{"formula": "pristine Co(0001)", "case": "ordered monolayer of the phosphonic acid C12H27O3P (R-PO(OH)2 → RPO3* + H2, R = dodecyl), molecules packed at 4.76 per nm², 1 to a cell", "xc": "rev-vdW-DF2", "remark": "this kind of calculation missed its lab check; such changes were mostly too negative", "work function change upon coating [eV]": -1.86}
{"formula": "bare Pt(111) surface", "case": "reaction pyridine → C5H4N* + H* (by C-H scission), A = 1.07 nm² per cell", "xc": "r2SCAN+rVV10", "remark": "this method missed its lab check on barriers; its electronic state is in doubt", "activation energy from the adsorbed state [eV]": 1.06, "transition-state energy relative to the separated reactants [eV]": -1.03}